Q: What does r²SCAN+rVV10 give for Ga/Cu(110) (single adatom)?
A: The nearest Cu neighbor distance in the transition-state geometry of the most favorable hop is 2.32 Å, the height above the topmost atom of the clean surface at the saddle point of the lowest-barrier hop is 1.21 Å, the net Bader charge at the saddle point of the lowest-energy hopping path is 0.23 e and the abs(ms) of the adatom from Hirshfeld partitioning, saddle point of the lowest-barrier hop is 0.00 μ_B.